Simulation summary

hydrogen-terminated 4H-SiC(000-1) with one C-H bond per top-layer C atom, etch step H2O2(g) → H2O (near the surface, with no covalent bond to it) + O (on the site's neighbour Si and a further C), with the surface's Si-C parted (the first reaction of H2O2 near the C-Si back bond of (*Si)3CH), computational cell spanning 0.98 nm² in the surface plane / r2SCAN+rVV10 (remark: a structure isn't fully relaxed; on the hexagonally stacked one of this polytype's two terraces) / TS bond distance of the O–O bond cleaved in the reaction 2.05 angstrom / TS imag. freq. (lower limit) 603 cm-1